Compound & Space group & System & Functional & Remark & Result & measured \\
\hline
K10MgSc8GeS20 & P2 & - & HSE & - & density ρ 2.70 g/cc; formation energy with respect to competing phases 49 meV per atom & - \\
rock-salt ScAs & Fm-3m & - & r2SCAN+rVV10 & - & magnetization M 0.00 Bohr magnetons per atom & - \\
ClO₆RuY & P2/m, #10 & - & r2SCAN+rVV10 & the magnetic order is undecided & magnetization M 0.11 Bohr magnetons per atom & - \\
OV & R-3m, #166 & - & HSE & - & formation energy from the elements -2.45 eV atom⁻¹ & OV (Fm-3m): formation enthalpy -418.4 kJ/mol (298 K) \\
S₅SbSc₂ & P-1, #2 & - & r2SCAN+rVV10 & - & formation energy from the elements -1.41 eV atom⁻¹ & - \\
GaNTi & P3m1, #156 & - & r²SCAN & - & mean atomic volume 12.7 A^3/atom & - \\
As₃Pd₅ & P2₁/m, #11 & - & r2SCAN+rVV10 & - & formation energy from the elements -0.34 eV atom⁻¹ & - \\
GeMnO₆Te & P2₁, #4 & - & r2SCAN+U+rVV10 & - & mean atomic volume 10.7 A^3/atom & - \\
SbSe₄Y & P2₁/m, #11 & - & r2SCAN+rVV10 & - & formation energy from the elements -0.97 eV atom⁻¹ & - \\
AlNiSb & Pmma, #51 & no spin & r2SCAN+rVV10 & - & formation energy from the elements -0.37 eV atom⁻¹ & - \\
NV₂ & P-3m1, #164 & - & r²SCAN & - & bulk modulus B 255 GPa & - \\
B₃Cr₂La₂ & Cm, #8 & - & r²SCAN & - & formation energy from the elements -0.26 eV atom⁻¹ & - \\
GaGe2As & R3m & - & HSE & - & calculated energy gap 0.93 eV & - \\
Al₂N₁₀ & R-3m, #166 & - & G0W0@HSE06 & - & smallest direct quasiparticle gap from G0W0 on top of HSE06 5.23 eV; minimum direct gap minus fundamental gap (G0W0 on HSE06) 0.00 eV & - \\
layered perovskite O₄RuSr₂ & I4/mmm, #139 & - & r²SCAN & - & bulk modulus B 147 GPa & - \\
NaLi2Cu3Ir2O12 & Pn-3 & - & r2SCAN+U & - & bulk modulus B 124 GPa & - \\